Calculated properties

| Formula | Symmetry | Case | Functional | Remark | Result |
|---|---|---|---|---|---|
| Ir6WNb | P-6m2, hexagonal | -1% strain applied along the [0001] axis | CHGNet 0.3.0 (machine-learned potential) | - | average volume per atom 15.0 Å3/atom |
| In7P5As2 | Imm2, orthorhombic | Imm2 ordered phase, 29% dissimilar pairs | PET-OMat-S (machine-learned potential) | - | bulk modulus K 55 GPa |
| Hf3WO8 | P2/m, monoclinic | - | WC | - | electronic DOS in a window of about ±0.4 eV centered on the Fermi energy 0.414 states/eV per atom |
| HfSiC2 | P6_3mc, hexagonal | - | DFT (r2SCAN) | without LO-TO splitting | maximum zone-center phonon frequency (no LO-TO splitting) 857 cm⁻¹ |